Calculated properties

According to MS-PBEl, Mg3La4Sn in R-3m (on the lattice of Mg3Y4Sn) has a calculated electronic band gap of 0.00 eV.

At the SOGGA11 level, Nb6Mo5Ti in Immm shows a calculated electronic band gap of 0.00 eV.